bare molybdenum(110) versus amorphous SiO₂, OH coverage 4.1 nm⁻², initial uptake of HfCl4 after the inhibitor ethanol (100 Pa; a full layer wherever it stays), at 10 Pa precursor / transition-state theory on optB88-vdW//r2SCAN+rVV10 (no better than guessing on published processes) (remark: r2SCAN+rVV10 missed its lab check on sticking probabilities; first steps on ideal surfaces, not a film's selectivity; one patch of a glass that a learned potential made; the slab has a lower form; this approach missed its lab check on selectivity; uptake on Mo(110) is rough) / log10 uptake rate on Mo(110) minus log10 uptake rate on SiO₂ at 150 °C -11.2 / log10 uptake rate on Mo(110) minus log10 uptake rate on SiO₂ at 250 °C -9.9 / log10 uptake rate on Mo(110) minus log10 uptake rate on SiO₂ at 350 °C -9.1